ordered Hf$_{0.5}$Zr$_{0.5}$O$_{2}$ [Pc, no. 7], La-Ta pair (LaZr–TaHf), polar orthorhombic polymorph, (001) planes occupied alternately by hafnium and zirconium, defect with net charge +1, electron spin 1/2 and symmetry close to C1 | DD-PBE0 on HSE06 geometries (remark: a lower, rearranged state exists) | total spin population on the Hf atoms: 0.00 electrons | total spin population on the La atoms: 0.03 electrons | total spin population on the O atoms: 0.99 electrons | total spin population on the Ta atoms: 0.00 electrons | total spin population on the Zr atoms: -0.02 electrons
reactant complex (RC) for the insertion reaction WOF$_{4}$ + SiF$_{2}$ → WO(SiF$_{3}$)F$_{3}$ in the gas phase, spin singlet | ωB97X-D3(BJ) | entropy difference ΔS vs. free reactants (298 K, 1 bar): -152.8 J/(mol K) | additional inter-reactant W–F bond distance: 2.31 Å | W-F Mayer bond order (extra bond between the reactants): 0.21 | total Hirshfeld charge of the reactant 1 fragment: 0.01 e
amorphous Ga-Zn oxide (Ga:Zn = 5:1), O atom (bonded to 2 Ga and 1 Zn at 1.86 to 2.01 Å), defect-free, quenched sample 8 | r2SCAN with semicore states (remark: such values missed their lab check; a learned potential made the glass; the sign means little, as η is near 1) | C_Q(¹⁷O): 4.49 MHz
Cu grain-boundary diffusion in the (11-22)[1-100] symmetric tilt GB of HCP Ru | RPBE (remark: the same calculation in r2SCAN missed its lab check) | migration energy of the Cu–vacancy pair on Ru sites along [1-100]: 1.77 eV | migration energy of the Cu–vacancy pair on Ru sites along [11-2-3]: 1.23 eV
beta-gallia [C2/m, no. 12], N-Zn pair (NO–ZnGa), charge +2, spin 1, on the Ga site with 4 O at a mean 1.84 Å and the O site with 3 Ga at a mean 1.91 Å, about C1 symmetry, nucleus: Ga with 4 O at 1.78 to 2.05 Å, 2.77 Å from the atom with the most spin | DD-PBE0 on HSE06 geometries (remark: the ground state is unsure; the isotropic part lacks core polarization) | Fermi contact term for ⁶⁹Ga: 33.2 MHz | b(⁶⁹Ga) (axial hf term, A∥ = a + 2b): 5.56 MHz
uncoated θ-TaN(0001) whose outermost layer is Ta, ordered monolayer of the thiol C6H6S (R-SH → RS* + ½ H2, R = phenyl) | BEEF-vdW on rev-vdW-DF2 geometries (remark: not checked against measurements; the uncoated surface has a lower, rebuilt form; a small difference, which magnifies errors; at one density or more, a ring has leant over, and binds through its carbons) | grafting energy per additional molecule between grafting densities of 3.36 and 3.84 nm⁻² (negative = favourable): -2.5 eV | grafting energy per additional molecule between grafting densities of 3.84 and 4.48 nm⁻² (negative = favourable): 0.4 eV
gaseous PbI3, name: lead triiodide | binary-encounter-Bethe (BEB) theory on Hartree-Fock orbitals with an ωB97M-V threshold (remark: this method missed its lab check; too low, as an outer core shell is left out) | maximum total electron-impact ionization cross section: 19.5 Å²
the reaction NH* + O* → OH* + N* on Ir(100) | r2SCAN+rVV10//rev-vdW-DF2 (remark: the same calculation in rev-vdW-DF2 missed its lab check) | E$_{act}$ vs. separately adsorbed reactants: 0.51 eV
otherwise hydrogen-terminated Si(110) surface, reaction SiHCl3(g) → SiCl3* + H* (dissociative adsorption) at two top atoms that face each other across a trough (bare Si and bare Si), 1.25 nm² supercell | r2SCAN+rVV10 | d(Si–Si) at the TS (bond formed): 3.45 Å | R(H-Si) in the transition-state geometry, new bond: 1.95 Å | transition-state interatomic distance of the Si–H bond broken in the reaction: 1.58 Å | lower bound on the TS imaginary frequency: 620 cm^-1
gaseous SbO2Br, name: bromodioxoantimony | binary-encounter-Bethe (BEB) theory on G0W0 levels//ωB97X-D3(BJ) (remark: not checked against measurements) | k$_{iz}$ (Maxwellian, T$_{e}$ = 2 eV): 1.8e-16 m³/s | k$_{iz}$ (Maxwellian, T$_{e}$ = 3 eV): 1.8e-15 m³/s | k$_{iz}$ (Maxwellian, T$_{e}$ = 5 eV): 1.3e-14 m³/s | k$_{iz}$ (Maxwellian, T$_{e}$ = 10 eV): 7.3e-14 m³/s
SiC [F-43m], B on C's site at the Si core of the Lomer edge dislocation, Burgers vector 1/2⟨110⟩, line along ⟨110⟩, glide plane (001), core structure: 5/7 ring, one defect per 12.3 Å of line | dielectric-dependent r2SCAN hybrid on r2SCAN geometries (remark: the same calculation in r2SCAN missed its lab check in Si; the crystal between the cell's cores is strongly sheared) | defect–dislocation binding energy for q = -1, positive for attraction: 1.68 eV
a-InGaZnO (In:Ga:Zn = 2:3:1), Ga atom (bonded to 4 O; 3.39 Å from the defect) at interstitial H (charge -1; as a hydroxyl; nearest metals Ga at 2.5 Å, In at 2.6 Å, In at 2.7 Å, In at 3.0 Å and In at 3.2 Å) | DFT-r2SCAN (remark: not checked against measurements; a learned potential made the glass; it may ionize in a larger cell; metals trap two of the electrons, and in HSE06 such forms are almost never as stable as charge +1; without the cell's charged background, about 0.2 eV higher per unit of positive charge; with the core hole its sign may differ) | initial-state Ga 1s binding energy relative to the average for gallium in the defect-free film: 0.05 eV | Ga 1s binding energy shift without final-state effects, relative to the same atom in the absence of the defect: 0.09 eV